Computed values

When a sheet of Bi2Te3 is calculated with DFT-PBEsol, the valence band maximum below the vacuum level is 5.4 eV. When a 2D sheet of SbVC$_{2}$ (ε$_{biax}$ = +2.4% in plane) is calculated with DFT (r2SCAN) (remark: doubtful), the valence band maximum below the vacuum level is 5.9 eV. When a 2D sheet of GaSe is calculated with RPBE+D3+SOC, the valence band maximum below the vacuum level is 5.7 eV. When a sheet of In3GaTe4 (on the lattice of In3GaSe4) is calculated with HSE06@PBE (remark: doubtful), the valence band maximum below the vacuum level is 5.1 eV. We ran HSE06@PBE on a sheet of In2Ga2Se3Te (+1.5% biaxial strain in its plane) (remark: doubtful) and found that its valence band maximum below the vacuum level is 5.8 eV. When a 2D sheet of Hf$_{3}$ZrSSe$_{7}$ is calculated with BLYP, the valence band maximum below the vacuum level is 5.3 eV. When a sheet of SnZnSSe (+1% uniaxial strain in its plane, at right angles to a shortest lattice vector) is calculated with PW91 (remark: doubtful), the valence band maximum below the vacuum level is 5.0 eV. We ran DFT (LDA) on a 2D sheet of CaH$_{2}$O$_{2}$ and found that its valence band maximum below the vacuum level is 5.0 eV.